Within HSEsol, the (110) surface of RhNi3Al4 (space group P4/mmm) (6.1 Å film) is found to have a density of states within about 0.2 eV of the Fermi level of 0.364 states/eV per atom.